| compound | space group | case | functional | remark | result |
|---|---|---|---|---|---|
| FeSi-type RuSi | P213 | C on Si's site | r²SCAN | - | nearest-neighbour distance d<sub>NN</sub> of C (neighbour: Ru), charge 0 2.10 Å; off-center displacement of C (charge state 0) 0.27 Å |
| intrinsic stacking fault on the (111) plane of an fcc Ir<sub>0.75</sub>Pt<sub>0.25</sub> random solid solution | - | without segregation | RPBE on r²SCAN geometries | the same calculation in r2SCAN missed its lab check | stacking fault energy 328 mJ/m² |
| yttrium aluminum nitride YAl<sub>3</sub>N<sub>4</sub> | Cm | Al-site Fe, an ordered alloy, on the 2a site with 4 N neighbours at a mean 1.96 Å | DD-RSH-CAM | this method missed its lab check | most positive stable charge state 2 e; lowest value of q among the stable charge states -1 e |
| intermetallic LaPd<sub>2</sub>Ga | Pnma | r2SCAN structure, axes c < b < a | r²SCAN+SOC | - | ballistic conductance per unit area across the (001) plane 0.266 ×10¹⁵ S/m²; ballistic conductance per unit area across the (100) plane 0.263 ×10¹⁵ S/m²; ballistic conductance per unit area across the (010) plane 0.337 ×10¹⁵ S/m²; ballistic conductance per unit area across the (110) plane 0.313 ×10¹⁵ S/m²; ballistic conductance per unit area across the (101) plane 0.270 ×10¹⁵ S/m²; ballistic conductance per unit area across the (011) plane 0.305 ×10¹⁵ S/m² |
| elementary step CH<sub>2</sub>CN* → CH<sub>2</sub>* + CN* on Si-terminated IrSi(011) (b < a < c setting) | - | - | r²SCAN+rVV10//rev-vdW-DF2 | not checked against measurements | ΔE of reaction with adsorbates at infinite separation 0.50 eV |
| SiOCH model surface of methylated a-SiO<sub>2</sub> (2.8 Si-CH<sub>3</sub>/nm², 1.4 OH/nm²) | - | reaction O-H* + Ta(NMe2)5 → O-Ta(NMe2)4* + HNMe2 (Ta(NMe2)5 = pentakis(dimethylamido)tantalum) at a full inhibitor layer of bis(dimethylamino)dimethylsilane (bound by SiMe2(NMe2)2 + H* → SiC4H12N* + C2H7N; 0.7 per nm²), 1.45 nm² cell, gas at 10 Pa | transition-state theory on optB88-vdW//r²SCAN+rVV10 | not checked against measurements; from a constrained structure, not a true saddle; one patch of a glass that a learned potential made; the slab may have a lower form; with estimated vibrations | Arrhenius activation energy of the surface reaction starting from the adsorbed state at 250 °C 0.99 eV; log10 of the rate constant from the adsorbed state in s⁻¹ at 250 °C 4.3; log10 of the back-reaction rate constant in s⁻¹ at 250 °C 3.2; log10 of the reactive sticking probability at 250 °C -6.4 |
| I-transfer step from adsorbed CH<sub>3</sub>I to the Rh(111) surface, CH<sub>3</sub>I* → CH<sub>3</sub>* + I* | - | - | harmonic transition-state theory on optB88-vdW//rev-vdW-DF2 | the same calculation in rev-vdW-DF2 missed its lab check on barriers | log10(k<sub>1</sub>/s⁻¹), forward step, T = 200 °C 8.4; log10(k<sub>1</sub>/s⁻¹), forward step, T = 300 °C 9.1; log10(k<sub>1</sub>/s⁻¹), forward step, T = 400 °C 9.5; log10 of the reverse rate coefficient in s⁻¹ per surface site at 300 °C, for unit coverages of the reacting species -1.7; reactive sticking coefficient at 300 °C (log10) 0.0 |
| abstraction reaction SiHCl<sub>3</sub> + CH<sub>3</sub> → SiCl<sub>3</sub> + CH<sub>4</sub> in the gas phase | - | - | ωB97X-D3(BJ) | - | r_C–H (new bond in product 2) 1.10 Å; Mayer bond index for the C-H bond formed in the second product 1.00; C Hirshfeld charge (product 2) -0.17 e |